{"compound": "indium-doped ZrO2 in the polar Pca2_1 phase, In on 6.25% of cation sites with compensating V_O on 1.56% of O sites", "system": "(111) film at +2% biaxial strain, one quasi-random Zr30In2O63 cell", "method": "DFT (LDA)", "remark": "not checked against measurements", "lattice parameter a [Å]": 5.261, "b-axis lattice constant [Å]": 5.064, "c-axis length [Å]": 5.072}
{"compound": "reaction Ir(MeCp)(cod)* + O* → Ir(cyclo[C(CH2)CHCHCHCH])(cod)* + OH* on Ir(211)", "system": "cod: 1,5-cyclooctadiene", "method": "r2SCAN+rVV10//rev-vdW-DF2", "remark": "this method puts whole depositions too far uphill", "reaction energy for separately adsorbed reactants and products [eV]": -0.89}
{"compound": "bare ruthenium(0001)", "system": "reaction RuO4 → RuO3* + O* at a full inhibitor layer of methanesulfonic acid (bound by MeSO3H → CH3SO3* + ½ H2; 5.7 per nm²), less one molecule per cell,, 1.57 nm² cell, gas at 10 Pa", "method": "transition-state theory on r2SCAN+rVV10", "remark": "not checked against measurements; from a constrained structure, not a true saddle; the inhibitors move aside, over an unknown barrier; the product can fall back, so it assumes a further step that takes 1 s; with estimated vibrations", "log10 of the net rate per site in s⁻¹ at 150 °C, ignoring competing reactions": -2.3, "log10 of the net rate per site in s⁻¹ at 250 °C, ignoring competing reactions": -1.8, "log10 of the net rate per site in s⁻¹ at 350 °C, ignoring competing reactions": -1.4}
{"compound": "diamond (carbon)", "system": "chlorine on a lattice site (Cl_C), charge 0, spin 3/2, about C2v symmetry, nucleus: C with 4 C at 1.52 to 1.55 Å, 2.29 Å from the atom with the most spin, mean of 4 alike", "method": "DD-PBE0 on HSE06 geometries", "remark": "the ground state is unsure", "¹³C isotropic hyperfine parameter a_iso [MHz]": 11.7, "dipolar part of the ¹³C hyperfine interaction, (A∥ − A_iso)/2 [MHz]": 0.99, "net spin within the atom's Voronoi cell [electrons]": 0.028}